Calculated properties

formula, symmetry, functional, calculated electronic band gap [eV], expt.
cubic K₃OAt, Pm-3m, DFT-HSE06, 1.92, -
K2CuMnSe4, Fddd, DFT-HSE06, 0.16, -
monoclinic Bi₂Se₃, C2/m, GW (G0W0 from r2SCAN), 0.90, "Bi2Se3 (tetradymite, R-3m): band gap = 0.27 eV (298 K)"
rhombohedral Cs₄Rb₃NaH₈, R-3m, DFT-HSE06, 2.90, -